First-principles data

compound & symmetry & system & theory & remark & surface energy σ [J m⁻²] \\
\hline
tetragonal CaSc2Pd2(100) surface & #127 & 7.8 Å film & HISS & doubtful: it includes the strain energy of another functional's geometry & 1.12 \\
orthorhombic VGaO3(110) surface & #63 & 9.0 Å film & r2SCAN meta-GGA & not the ground state; doubtful: the cell's symmetry or starting geometry may have kept it from a lower structure & 1.81 \\
monoclinic FeAs4(010) surface & #12 & 11.2 Å film & HSE06 hybrid DFT & doubtful: it includes the strain energy of another functional's geometry & 0.65 \\
orthorhombic ZrPt6Zn5(010) surface & #65 & 12.0 Å film & HSE06 hybrid DFT & doubtful: it includes the strain energy of another functional's geometry & 1.71 \\
rhombohedral Sc4Pt3Ga(11-20) surface & #166 & 11.6 Å film & PET-OMat-S (machine-learned potential) & - & 1.07 \\
tetragonal MgZrSb(001) surface & #129 & 14.7 Å film & WC & doubtful: it includes the strain energy of another functional's geometry & 0.66 \\
orthorhombic TlI3(001) surface & #62 & 14.4 Å film & optPBE-vdW & doubtful: it includes the strain energy of another functional's geometry & 0.18 \\
orthorhombic MgHN(110) surface & #40 & 5.3 Å film & PET-OMat-S+D3(BJ) (machine-learned potential) & - & 1.27 \\
tetragonal Mo2IrNiGe2(001) surface & #115 & 6.3 Å film & HSE06 hybrid DFT & doubtful: it includes the strain energy of another functional's geometry & 1.41 \\
Ca7Pd2Au2 & Imm2 & (010) surface, 22.9 Å film & DFT (PBEsol) & - & 0.78 \\
tetragonal Mg3Ge2(101) surface & #96 & 9.9 Å film & rMS-RPBEl & doubtful: it includes the strain energy of another functional's geometry & 0.68 \\
AgCu4Al3 & P3m1 & (11-20) surface, 6.8 Å film & DFT (PBEsol) & - & 1.24 \\
TaWGe2Si2 & P4/mmm & (110) surface, 11.6 Å film & HSE06 hybrid DFT & doubtful: it includes the strain energy of another functional's geometry & 2.22 \\
CdZnS2 & Cm & (010) surface, 5.9 Å film & DFT (PBEsol) & - & 0.49 \\
orthorhombic Rh6CuAl5(010) surface & #65 & 12.6 Å film & HSE06 hybrid DFT & doubtful: it includes the strain energy of another functional's geometry & 2.36 \\
rhombohedral IrAlF6(10-10) surface & #148 & 7.1 Å film & r2SCAN meta-GGA & - & 1.37 \\
TaW2Mo2 & R-3m & (0001) surface, 9.1 Å film & r2SCAN+SOC & - & 3.25 \\
tetragonal Hf2TiNi(110) surface & #123 & 11.0 Å film & r2SCAN+rVV10 & - & 2.02 \\
hexagonal Ca2RhZn3(10-10) surface & #194 & 13.8 Å film & r2SCAN+SOC & doubtful: it includes the strain energy of another functional's geometry & 0.79 \\
tetragonal Sc4O5(001) surface & #87 & 4.3 Å film & DFT (PBEsol) & - & 1.03 \\
tetragonal La3AuGa2(110) surface & #123 & 7.9 Å film & WC & doubtful: it includes the strain energy of another functional's geometry & 1.02 \\
TiIn2 & Cmmm & (100) surface, 8.5 Å film & DFT-LDA & doubtful: it includes the strain energy of another functional's geometry & 1.24 \\
tetragonal Y2ScTe2(101) surface & #127 & 12.4 Å film & HSE12s & doubtful: it includes the strain energy of another functional's geometry & 0.84 \\
rhombohedral Fe6Co(0001) surface & #166 & 5.7 Å film & BEEF-vdW & doubtful: it includes the strain energy of another functional's geometry & 2.73 \\
orthorhombic Mg2RhNiSb2(010) surface & #72 & 6.2 Å film & MACE-MPA-0 (machine-learned potential) & - & 0.39 \\
tetragonal MgZn2SSe2(100) surface & #119 & 9.9 Å film & r2SCAN+SOC & doubtful: it includes the strain energy of another functional's geometry & 0.48 \\
tetragonal MnCo4Ge6(001) surface & #121 & 12.8 Å film & DFT-LDA & doubtful: it includes the strain energy of another functional's geometry & 1.83 \\
rhombohedral ordered In0.25Al0.75P0.5Sb0.5(11-20) surface & #160 & 8.4 Å film & r2SCAN+SOC & doubtful: it includes the strain energy of another functional's geometry & 0.62 \\
hexagonal Zr6ZnSb2(10-10) surface & #189 & 19.8 Å film & DFT-LDA & doubtful: it includes the strain energy of another functional's geometry & 1.78 \\
orthorhombic Pd4Ge(100) surface & #65 & 8.0 Å film & rev-vdW-DF2 & doubtful: it includes the strain energy of another functional's geometry & 1.47 \\
orthorhombic V3Ru5(100) surface & #55 & 7.8 Å film & DFT (PBEsol) & - & 3.32 \\
monoclinic SrNi2In2(110) surface & #12 & 11.4 Å film & MACE-MPA-0 (machine-learned potential) & - & 0.78 \\